We ran PBE on MnFePtCo5 (Pmmm) (+1% uniaxial strain along [010]) and found that its maximum first-shell bond length around platinum is 2.616 Å and its average transverse strain is -0.324 %.

When Fe2Pt3Ni3 (Cmmm) (+1.5% uniaxial strain along [010]) is calculated with PBE, the maximum first-shell bond length around platinum is 2.700 Å and the average transverse strain is -0.526 %.

We ran PBEsol on orthorhombic IrPtGeSi (Pmn2$_1$) (+1% uniaxial strain along [010]) and found that its maximum first-shell bond length around platinum is 3.001 Å and its average transverse strain is -0.320 %.

We ran PBE on orthorhombic platinum digermanide (Pnnm) (-1% biaxial strain in the (100) plane) and found that its maximum first-shell bond length around platinum is 2.570 Å and its ε$_{zz}$ (z normal to the (100) plane) is 0.936 %.

When orthorhombic Ag$_2$Pt$_3$Ru$_5$ (Cmmm) is calculated with PBE, the maximum first-shell bond length around platinum is 2.820 Å.

When FeB-type PtY (+1.2% uniaxial strain along [001]) is calculated with r2SCAN, the maximum first-shell bond length around platinum is 3.056 Å and the average transverse strain is -0.439 %.

When monoclinic ordered PtSe$_{1.75}$Te$_{0.25}$ (Cm) (-2.4% biaxial strain in the (001) plane) is calculated with r²SCAN+D3(BJ), the maximum first-shell bond length around platinum is 2.647 Å and the ε$_{zz}$ (z normal to the (001) plane) is 1.518 %.

We ran PBEsol on orthorhombic Pt$_3$Ge$_2$ (Cmcm) (-2.4% uniaxial strain along [010]) and found that its maximum first-shell bond length around platinum is 2.937 Å and its average transverse strain is 1.022 %.

When PtNiGe2 (Pmn21) is calculated with PBEsol, the maximum first-shell bond length around platinum is 2.878 Å.

When monoclinic Ni$_3$PtSiGe$_3$ (Pm) (-0.8% uniaxial strain along [001]) is calculated with PBE, the maximum first-shell bond length around platinum is 2.887 Å and the average transverse strain is 0.252 %.

We ran PBE on monoclinic Ni$_2$Pt$_2$GeSi$_3$ (Pm) (+2% biaxial strain in the (100) plane) and found that its maximum first-shell bond length around platinum is 3.014 Å and its ε$_{zz}$ (z normal to the (100) plane) is -1.710 %.

We ran PBEsol on orthorhombic Al$_8$CuPtIr$_2$ (C222) and found that its maximum first-shell bond length around platinum is 2.617 Å.